1. Mo_Ta substitutional defect in amorphous Ta50Si20N30, mean over sites: RPBE on r2SCAN geometries (remark: not checked against measurements; a learned potential made the glass) substitution energy (against bulk Mo and bulk Ta) 0.59 eV
2. Al in place of one Si atom 2.5 Å below the Si-terminated tetragonal MoSi2(112) surface: BEEF-vdW on rescaled rev-vdW-DF2 geometries (remark: the same calculation in rev-vdW-DF2 missed its lab check on pure metals) substitution energy (Al taken from solid Al, Si returned to solid Si) 0.19 eV, segregation energy (from the like site 4.4 Å deep, negative if this site is favored) 0.02 eV
3. Al-terminated RuAl(100) with one Ru atom 4.3 Å below the surface replaced by C, C relaxes off the site: RPBE on rescaled rev-vdW-DF2 geometries (remark: the same calculation in rev-vdW-DF2 missed its lab check on pure metals) substitution energy (C taken from gaseous CH4 minus 2 H2, Ru returned to solid Ru) 4.16 eV
4. F substituting for one Ni atom at a depth of 1.7 Å in Ni/Si-terminated NiSi(111), axes b < a < c, F relaxes off the site: r2SCAN+rVV10 on rescaled rev-vdW-DF2 geometries (remark: the same calculation in rev-vdW-DF2 missed its lab check on pure metals; metastable, as the impurity lies over 1 eV lower away from the site) substitution energy (F taken from gaseous HF minus ½ H2, Ni returned to ferromagnetic solid Ni) 3.07 eV, segregation energy (from the like site 4.0 Å deep, negative if this site is favored) -0.20 eV
5. Al/Rh-terminated (110) face of RhAl with one tantalum atom substituted at a top-layer aluminum site: RPBE on rescaled rev-vdW-DF2 geometries (remark: the same calculation in rev-vdW-DF2 missed its lab check on pure metals) substitution energy (Ta taken from solid Ta, Al returned to solid Al) 1.32 eV, segregation energy (from the like site 4.3 Å deep, negative if this site is favored) -0.13 eV
6. Ti in place of one Si atom 4.5 Å below the Si-terminated IrSi(011) surface, axes b < a < c: rev-vdW-DF2 (remark: this method missed its lab check on pure metals; a whole plane shifted sideways, so it may depend on the slab's size) substitution energy (Ti taken from solid Ti, Si returned to solid Si) 0.21 eV
7. P in place of one Si atom 3.1 Å below the Si-terminated C54-TiSi2(111) surface, axes a < b < c: RPBE on rescaled rev-vdW-DF2 geometries (remark: the same calculation in rev-vdW-DF2 missed its lab check on pure metals; the clean surface is partly reconstructed) substitution energy (P taken from gaseous PH3 minus 3/2 H2, Si returned to solid Si) -0.07 eV, segregation energy (from the like site 4.4 Å deep, negative if this site is favored) 0.05 eV
8. Li_Ta substitutional defect in amorphous Ta36Si14N50, mean over sites: RPBE on r2SCAN geometries (remark: not checked against measurements; a learned potential made the glass; only 1 site gave a value) substitution energy (against bulk Li and bulk Ta) -0.48 eV
9. Pt in place of one Pd atom in the top plane of the Pd(111) surface: r2SCAN+rVV10 on rescaled rev-vdW-DF2 geometries (remark: the same calculation in rev-vdW-DF2 missed its lab check on pure metals) substitution energy (Pt taken from solid Pt, Pd returned to solid Pd) -0.04 eV, segregation energy (from the like site 4.5 Å deep, negative if this site is favored) 0.08 eV
10. Sn substituting for one Al atom at a depth of 4.7 Å in Al-terminated θ-CuAl2(001): r2SCAN+rVV10 on rescaled rev-vdW-DF2 geometries (remark: the same calculation in rev-vdW-DF2 missed its lab check on pure metals) substitution energy (Sn taken from solid α-Sn, Al returned to solid Al) 0.90 eV
11. one Ir atom replacing one Si atom 1.5 Å under the Si-terminated (111) face of CoSi2: RPBE on rescaled rev-vdW-DF2 geometries (remark: the same calculation in rev-vdW-DF2 missed its lab check on pure metals; the thin clean slab is slightly more stable with its upper planes slid) substitution energy (Ir taken from solid Ir, Si returned to solid Si) 0.54 eV, segregation energy (from the like site 6.1 Å deep, negative if this site is favored) 0.26 eV
12. Ti in place of one Ir atom 1.8 Å below the Ir(100) surface: r2SCAN+rVV10 on rescaled rev-vdW-DF2 geometries (remark: the same calculation in rev-vdW-DF2 missed its lab check on pure metals; the real surface reconstructs, unlike this one) substitution energy (Ti taken from solid Ti, Ir returned to solid Ir) -3.08 eV, segregation energy (from the like site 3.8 Å deep, negative if this site is favored) -0.50 eV
13. I in place of one N atom 4.8 Å below the N-terminated ε-TaN(10-11) surface: r2SCAN+rVV10 on rescaled rev-vdW-DF2 geometries (remark: the same calculation in rev-vdW-DF2 missed its lab check on pure metals) substitution energy (I taken from gaseous HI minus ½ H2, N returned to gaseous NH3 minus 3/2 H2) 11.13 eV
14. Ge in place of one Rh atom 4.5 Å below the stepped Rh(211) surface: RPBE on rescaled rev-vdW-DF2 geometries (remark: the same calculation in rev-vdW-DF2 missed its lab check on pure metals) substitution energy (Ge taken from solid Ge, Rh returned to solid Rh) -0.55 eV
15. Ir_W substitutional defect in amorphous W36Si14N50, mean over sites: RPBE on r2SCAN geometries (remark: not checked against measurements; a learned potential made the glass; the glass settled further at some sites) substitution energy (against bulk Ir and bulk W) 0.22 eV
16. one Zn atom filling a monovacancy 4.6 Å beneath the W(100) surface: r2SCAN+rVV10 on rescaled rev-vdW-DF2 geometries (remark: the same calculation in rev-vdW-DF2 missed its lab check on pure metals) substitution energy (Zn taken from solid Zn, W returned to solid W) 1.46 eV
17. Si_Pt antisite 4.0 Å below the Si-terminated PtSi(011) surface, axes b < a < c: rev-vdW-DF2 (remark: this method missed its lab check on pure metals) substitution energy (Si taken from solid Si, Pt returned to solid Pt) 2.74 eV
18. one Mo atom filling a monovacancy 3.0 Å beneath the Ru(10-10) surface: RPBE on rescaled rev-vdW-DF2 geometries (remark: the same calculation in rev-vdW-DF2 missed its lab check on pure metals) substitution energy (Mo taken from solid Mo, Ru returned to solid Ru) -0.44 eV, segregation energy (from the like site 4.6 Å deep, negative if this site is favored) -0.19 eV
19. Ni in place of one Si atom in the top plane of the Si-terminated MnP-type RhSi(011) surface, axes b < a < c: rev-vdW-DF2 (remark: this method missed its lab check on pure metals) substitution energy (Ni taken from ferromagnetic solid Ni, Si returned to solid Si) 2.25 eV, segregation energy (from the like site 4.2 Å deep, negative if this site is favored) -0.42 eV
20. (100) face of copper with one titanium atom incorporated substitutionally in its first atomic layer: r2SCAN+rVV10 on rescaled rev-vdW-DF2 geometries (remark: the same calculation in rev-vdW-DF2 missed its lab check on pure metals; magnetic, but relaxed without spin) substitution energy (Ti taken from solid Ti, Cu returned to solid Cu) 0.60 eV, segregation energy (from the like site 5.4 Å deep, negative if this site is favored) 0.43 eV
21. Al/Co-terminated (110) face of CoAl with one silver atom substituted at a top-layer aluminum site: RPBE on rescaled rev-vdW-DF2 geometries (remark: the same calculation in rev-vdW-DF2 missed its lab check on pure metals) substitution energy (Ag taken from solid Ag, Al returned to solid Al) 1.81 eV, segregation energy (from the like site 4.1 Å deep, negative if this site is favored) -1.08 eV
22. Ni_Al antisite 4.2 Å below the Al/Ni-terminated NiAl(110) surface: BEEF-vdW on rescaled rev-vdW-DF2 geometries (remark: the same calculation in rev-vdW-DF2 missed its lab check on pure metals) substitution energy (Ni taken from ferromagnetic solid Ni, Al returned to solid Al) 1.08 eV
23. one Ru atom replacing one Si atom 5.3 Å under the Si-terminated (021) face of ZrSi2, axes c < a < b, Ru relaxes off the site: BEEF-vdW on rescaled rev-vdW-DF2 geometries (remark: the same calculation in rev-vdW-DF2 missed its lab check on pure metals) substitution energy (Ru taken from solid Ru, Si returned to solid Si) 1.06 eV
24. Al substituting for one Co atom at a depth of 0.9 Å in Co/Si-terminated CoSi(100), Al relaxes off the site: RPBE on rescaled rev-vdW-DF2 geometries (remark: the same calculation in rev-vdW-DF2 missed its lab check on pure metals; the clean slab may be magnetic) substitution energy (Al taken from solid Al, Co returned to ferromagnetic solid Co) 0.77 eV
25. As substituting for one Al atom at a depth of 4.4 Å in Al/Ir-terminated IrAl(110): BEEF-vdW on rescaled rev-vdW-DF2 geometries (remark: the same calculation in rev-vdW-DF2 missed its lab check on pure metals) substitution energy (As taken from gaseous AsH3 minus 3/2 H2, Al returned to solid Al) 2.75 eV
26. Zn substituting for one Mo atom 2.3 Å beneath the stepped Mo(321) surface: r2SCAN+rVV10 on rescaled rev-vdW-DF2 geometries (remark: the same calculation in rev-vdW-DF2 missed its lab check on pure metals) substitution energy (Zn taken from solid Zn, Mo returned to solid Mo) 0.67 eV, segregation energy (from the like site 4.0 Å deep, negative if this site is favored) 0.13 eV
27. one As atom replacing one Si atom 3.2 Å under the Si-terminated (110) face of Mo3Si: r2SCAN+rVV10 on rescaled rev-vdW-DF2 geometries (remark: the same calculation in rev-vdW-DF2 missed its lab check on pure metals) substitution energy (As taken from gaseous AsH3 minus 3/2 H2, Si returned to solid Si) 0.47 eV
28. Si in place of one Al atom 4.0 Å below the Al-terminated Al3Ti(110) surface: rev-vdW-DF2 (remark: this method missed its lab check on pure metals) substitution energy (Si taken from solid Si, Al returned to solid Al) -0.32 eV
29. substitutional In at a top-layer Si site of the Si-terminated tetragonal WSi2(112) surface: r2SCAN+rVV10 on rescaled rev-vdW-DF2 geometries (remark: the same calculation in rev-vdW-DF2 missed its lab check on pure metals) substitution energy (In taken from gaseous InH3 minus 3/2 H2, Si returned to solid Si) -2.21 eV, segregation energy (from the like site 4.4 Å deep, negative if this site is favored) -2.54 eV
30. Mg_Ti substitutional defect in amorphous Ti42C17N41, mean over sites: DFT (r2SCAN) (remark: not checked against measurements; a learned potential made the glass) substitution energy (against bulk Mg and bulk Ti) 2.03 eV
31. B_Ni substitutional defect 3.8 Å beneath the Ni-terminated (100) surface of δ-Ni2Si, axes b < a < c, B relaxes off the site: r2SCAN+rVV10 on rescaled rev-vdW-DF2 geometries (remark: the same calculation in rev-vdW-DF2 missed its lab check on pure metals; the clean slab may be magnetic) substitution energy (B taken from gaseous BH3 minus 3/2 H2, Ni returned to ferromagnetic solid Ni) 0.19 eV
32. one Br atom filling a monovacancy 4.6 Å beneath the Nb(110) surface: RPBE on rescaled rev-vdW-DF2 geometries (remark: the same calculation in rev-vdW-DF2 missed its lab check on pure metals) substitution energy (Br taken from gaseous HBr minus ½ H2, Nb returned to solid Nb) 2.20 eV